Computed values

| Compound | Space group | Case | Functional | net magnetization [Bohr magnetons per atom] |
|---|---|---|---|---|
| MnAl (101) surface | #123 | 12.8 Å thick | HSE06 hybrid DFT | 1.7 |